At the DFT-PBEsol level, AgK3O2 (Ibam) (remark: without LO-TO splitting) shows a highest zone-center phonon of 439 cm-1.
At the PET-MAD-S 1.6 (machine-learned potential) level, Cs2SiCl4Br2 (I4/mmm) (remark: without LO-TO splitting) shows a highest zone-center phonon of 406 cm-1.
According to SOGGA, Ag4ScMg3 (P4/mmm) (remark: without LO-TO splitting) has a highest zone-center phonon of 255 cm-1.
According to DFT (LDA), PdBe2O4 (Cmmm) (remark: without LO-TO splitting) has a highest zone-center phonon of 749 cm-1.
According to PET-OMat-S (machine-learned potential), orthorhombic Cu3Ge ((001) in-plane biaxial strain of +1.5%) (remark: without LO-TO splitting) has a highest zone-center phonon of 220 cm-1.
According to PET-OMat-S (machine-learned potential), SrAg2PbGe (Imm2) (remark: without LO-TO splitting) has a highest zone-center phonon of 184 cm-1.
At the DFT (r2SCAN) level, CuLuO2 (P63/mmc) ((10-10) in-plane biaxial strain of -0.5%) (remark: without LO-TO splitting) shows a highest zone-center phonon of 753 cm-1.
According to DFT (r2SCAN), Cu2BaGeSe4 (I222) ((001) in-plane biaxial strain of +0.75%) (remark: without LO-TO splitting) has a highest zone-center phonon of 274 cm-1.
At the DFT (r2SCAN) level, YMg2As2 (P-3m1) (remark: without LO-TO splitting) shows a highest zone-center phonon of 289 cm-1.
According to DFT-PBEsol, CdPb2S2Se (Cm) (remark: without LO-TO splitting) has a highest zone-center phonon of 256 cm-1.
At the PET-OMat-S (machine-learned potential) level, ordered AlTe0.5S0.5 (R3m) (remark: doubtful: it relaxed to a cell whose proportions differ from the given one's by over 8%; without LO-TO splitting) shows a highest zone-center phonon of 339 cm-1.
According to hybrid DFT (HSE06), B3Al2P2Sb3 (R3m) (remark: without LO-TO splitting) has a highest zone-center phonon of 695 cm-1.